{"compound": "SrAuP", "space_group": "I41md", "system": "(100) surface, 4.3 Å film", "method": "DFT-r2SCAN", "ionization potential (IP) [eV]": 2.03}
{"compound": "HgGa4Sb4Te", "space_group": "R3m", "system": "(11-20) facet, t_film = 6.5 Å", "method": "DFT-PBEsol", "ionization potential (IP) [eV]": 4.71}
{"compound": "KZrSe2F", "space_group": "P2_1/m", "system": "(010) facet, t_film = 7.7 Å", "method": "DFT (LDA)", "ionization potential (IP) [eV]": 5.53}
{"compound": "ZrSeHI", "space_group": "R3m", "system": "nanosheet, layer number N = 1", "method": "r2SCAN+D3(BJ)", "remark": "doubtful", "ionization potential (IP) [eV]": 4.74}
{"compound": "La2PtAs2", "space_group": "P6_3/mmc", "system": "(10-10) facet, t_film = 3.8 Å", "method": "DFT-HSE06", "ionization potential (IP) [eV]": 2.97}
{"compound": "germanium nitride", "system": "(0001) slab, slab thickness of about 8 Å", "method": "DFT-PBEsol", "ionization potential (IP) [eV]": 6.00}
{"compound": "ordered AlAs0.2Sb0.8", "space_group": "Imm2", "system": "(100) facet, t_film = 4.3 Å", "method": "MS-PBEl", "ionization potential (IP) [eV]": 5.38}
{"compound": "WSTe", "system": "sheet", "method": "DFT-r2SCAN", "ionization potential (IP) [eV]": 5.13}